Calculated properties

DFT (PBE) run on HfZrSi2 (#11), +0.5% biaxial strain in the (001) plane finished: electronic density of states near the Fermi level (within about 0.2 eV) = 0.242 states/eV per atom, total energy per atom referenced to zero strain = 0.675 meV/atom, average in-plane normal stress (+ tensile, − compressive) = 1.352 GPa
DFT (PBE) run on ScInAl4N6 (#8), +3% biaxial strain in the (001) plane (remark: doubtful) finished: hole eff. mass (directional harmonic avg.) = 0.846 m0
MACE-MPA-0 (machine-learned potential) run on Ga4Al3As7 (#8), -2.4% biaxial strain in the (100) plane finished: average volume per atom = 22.8 A^3/atom
DFT (PBEsol) run on Mn2FeCo (P4/mmm), -2% uniaxial strain along [001] finished: net magnetic moment μ = 1.74 μB per atom
DFT (PBE) run on PbSi5C6 (#157) finished: formation energy per atom = 0.07 eV per atom
DFT (PBEsol) run on L12 TiNi3 finished: formation energy per atom = -0.50 eV per atom [lab value: TiNi3 (hexagonal, P63/mmc): formation enthalpy -139.3 kJ/mol (298 K)]
HSE06@PBE run on Zr2SiGeO8 (#47), -1% biaxial strain in the (010) plane finished: calculated lowest direct bandgap = 3.470 eV
DFT (PBE) run on Pb2TiSnO6 (#123) finished: average volume per atom = 13.2 A^3/atom